Compound	System	Method	Remark	net charge on Hf from ground-state IAO population analysis [e]
HfO$_{2}$ on SiO$_{2}$ (both amorphous)	Hf atom (bonded to 6 O at 1.92 to 2.58 Å; 2.2 Å from the defect's centre; 4.7 Å into the amorphous HfO2 from the interface) at an O vacancy (charge +2; 5.5 Å into the amorphous HfO2 from the interface) in a stack	HSE06	one small model of the interface	1.55